DFT results

Crystal  Space group  Case  Method  Remark  Result
orthorhombic RaIn$_{2}$Te$_{4}$  Cccm  -  a search for surface states (r²SCAN+rVV10)  -  calculated total extent of surface states into the band gap 0.00 eV; calculated intrusion of filled surface bands into the bulk gap 0.00 eV; calculated band gap narrowing due to unoccupied surface states 0.00 eV
Ba5(AsO4)3F  P63/m  -  a search for surface states (r²SCAN)  -  calculated total extent of surface states into the band gap 0.20 eV; calculated intrusion of filled surface bands into the bulk gap 0.15 eV; calculated band gap narrowing due to unoccupied surface states 0.05 eV
orthorhombic AgBe2AlTe4  Pmn2_1, no. 31  -  a search for surface states (r²SCAN+rVV10)  -  calculated total extent of surface states into the band gap 0.00 eV; calculated intrusion of filled surface bands into the bulk gap 0.00 eV; calculated band gap narrowing due to unoccupied surface states 0.00 eV
cubic Mg$_{4}$B$_{6}$O$_{13}$  I$\bar{4}$3m  face: (1 1 0), atoms: as cut  a search for surface states (r²SCAN)  -  calculated total extent of surface states into the band gap 5.58 eV
monoclinic Sr$_{2}$BiGaO$_{6}$  P2$_{1}$/c  -  a search for surface states (r²SCAN)  may differ on a face or cut of like energy; a learned potential puts a cut that couldn't be used 0.18 J/m² lower  calculated total extent of surface states into the band gap 0.76 eV; calculated intrusion of filled surface bands into the bulk gap 0.76 eV; calculated band gap narrowing due to unoccupied surface states 0.00 eV
Cs2WNIBr4  I4mm  -  a search for surface states (r²SCAN)  the crystal distorts in a learned potential  calculated total extent of surface states into the band gap 0.12 eV; calculated intrusion of filled surface bands into the bulk gap 0.08 eV; calculated band gap narrowing due to unoccupied surface states 0.04 eV
scheelite-type YAsO$_{4}$  -  -  a search for surface states (r²SCAN)  -  calculated total extent of surface states into the band gap 0.19 eV; calculated intrusion of filled surface bands into the bulk gap 0.17 eV; calculated band gap narrowing due to unoccupied surface states 0.02 eV
Al2Te3  Cc  -  a search for surface states (r²SCAN)  -  calculated total extent of surface states into the band gap 0.49 eV; calculated intrusion of filled surface bands into the bulk gap 0.00 eV; calculated band gap narrowing due to unoccupied surface states 0.49 eV
orthorhombic MgBeTe$_{2}$  Pna2$_{1}$  -  a search for surface states (r²SCAN+rVV10)  may differ on a face or cut of like energy  calculated total extent of surface states into the band gap 0.03 eV; calculated intrusion of filled surface bands into the bulk gap 0.00 eV; calculated band gap narrowing due to unoccupied surface states 0.03 eV
tetragonal BaSrCu$_{2}$TeSeF$_{2}$  P4/nmm  -  a search for surface states (r²SCAN)  may differ on a face or cut of like energy  calculated total extent of surface states into the band gap 0.39 eV; calculated intrusion of filled surface bands into the bulk gap 0.34 eV; calculated band gap narrowing due to unoccupied surface states 0.04 eV
rhombohedral Sm$_{3}$AsS$_{3}$  R3c  -  a search for surface states (r²SCAN+rVV10)  may differ on a face or cut of like energy; 4f levels left out  calculated total extent of surface states into the band gap 0.63 eV; calculated intrusion of filled surface bands into the bulk gap 0.63 eV; calculated band gap narrowing due to unoccupied surface states 0.00 eV
orthorhombic Si$_{2}$N$_{2}$Te  Cmc2$_{1}$  -  a search for surface states (r²SCAN)  -  calculated total extent of surface states into the band gap 0.26 eV; calculated intrusion of filled surface bands into the bulk gap 0.00 eV; calculated band gap narrowing due to unoccupied surface states 0.26 eV